Computed values

the chlorine–cadmium neutral-atom pair in isolation (energies in the center-of-mass system, classical scattering by the repulsive branch of the lowest state identified) was studied in scalar-relativistic ωB97M-V (remark: not checked against measurements), where its MTCS at 100 eV equals 4.03 Å², its MTCS at 300 eV equals 2.44 Å² and its MTCS at 1000 eV equals 1.31 Å².

an isolated pair of neutral Se and Pb atoms (lowest electronic state found, classical scattering by the repulsive part of the potential, by centre-of-mass energy) was studied in scalar-relativistic MP2 (remark: not checked against measurements), where its MTCS at 100 eV equals 5.13 Å², its MTCS at 300 eV equals 3.34 Å² and its MTCS at 1000 eV equals 1.92 Å².